Calculated properties

NbNiSi (100) in No. 129, d_slab = 7.1 Å; GGA-PBEsol; surface energy per unit area: 2.98 J/m^2
Co₂CuTi₃ (112̄0) in No. 164, d_slab = 8.4 Å; EAM (force field); surface energy per unit area: 1.66 J/m^2
La₂NiPdSb₂ (112̄0) in No. 187, d_slab = 4.5 Å; PET-OMat-S (machine-learned potential); surface energy per unit area: 0.85 J/m^2
Ti5Ru4Ga in P4/mmm, (110) surface, 8.7 Å film; PET-OMat-S (machine-learned potential); surface energy per unit area: 2.14 J/m^2
AlO₄W (001) in No. 14, d_slab = 10.0 Å; GGA-PBEsol; surface energy per unit area: 1.41 J/m^2
Ga₃NPSb (112̄0) in No. 156, d_slab = 5.6 Å; PET-MAD-S 1.6 (machine-learned potential); surface energy per unit area: 0.38 J/m^2
ScZnSn in Pnma, (001) surface, 12.3 Å film; HSEsol (remark: doubtful: it includes the strain energy of another functional's geometry); surface energy per unit area: 1.11 J/m^2
BaCaZn (100) in No. 107, d_slab = 13.5 Å; r²SCAN+SOC; surface energy per unit area: 0.60 J/m^2
AlFe₂ (001) in No. 141, d_slab = 5.6 Å; GGA-PBEsol; surface energy per unit area: 1.91 J/m^2
Au₃In₄Sn₂ (100) in No. 119, d_slab = 7.0 Å; vdW-DF (remark: doubtful: it includes the strain energy of another functional's geometry); surface energy per unit area: 0.46 J/m^2
GePt₂Sr (101̄0) in No. 194, d_slab = 3.8 Å; PET-MAD-S 1.6 (machine-learned potential); surface energy per unit area: 1.49 J/m^2
aragonite calcium carbonate (001) in No. 62, d_slab = 11.9 Å; PET-OMat-S (machine-learned potential); surface energy per unit area: 0.59 J/m^2; vs experiment: CaCO3 (R-3c): surface energy 0.23 J/m² (experimental)
V2CoPd in P4/mmm, (110) surface, 3.7 Å film; r²SCAN; surface energy per unit area: 2.54 J/m^2
CrIr (100) in No. 65, d_slab = 8.6 Å; r²SCAN (remark: doubtful); surface energy per unit area: 2.34 J/m^2
Co₃Ni₂Ru₂ (010) in No. 8, d_slab = 3.6 Å; r²SCAN (remark: doubtful); surface energy per unit area: 2.47 J/m^2
Cd2OS in Cm, (010) surface, 7.7 Å film; MACE-MPA-0 (machine-learned potential); surface energy per unit area: 0.38 J/m^2
HfNiSi3 in Cmmm, (100) surface, 7.7 Å film; optPBE-vdW (remark: doubtful: it includes the strain energy of another functional's geometry); surface energy per unit area: 1.38 J/m^2
Al₂NiSc (001) in No. 63, d_slab = 13.3 Å; HSE (remark: doubtful: it includes the strain energy of another functional's geometry); surface energy per unit area: 2.10 J/m^2
Au₂BaBiIn (100) in No. 119, d_slab = 9.4 Å; PET-OMat-S (machine-learned potential); surface energy per unit area: 0.50 J/m^2
FeINaO₆ (112̄0) in No. 149, d_slab = 5.0 Å; PBEsol+U (remark: doubtful: it includes the strain energy of another functional's geometry); surface energy per unit area: 0.76 J/m^2
CMo₂N₃Nb₂ (110) in No. 10, d_slab = 12.7 Å; HSEsol (remark: doubtful: it includes the strain energy of another functional's geometry); surface energy per unit area: 2.84 J/m^2
rock-salt stannous selenide (110) in No. 225, d_slab = 14.7 Å; MS1; surface energy per unit area: 0.34 J/m^2
MgPd₈ (100) in No. 139, d_slab = 8.2 Å; GGA-PBEsol; surface energy per unit area: 2.02 J/m^2
O₃VZn (001) in No. 2, d_slab = 15.0 Å; MS1 (remark: doubtful: it includes the strain energy of another functional's geometry); surface energy per unit area: 0.51 J/m^2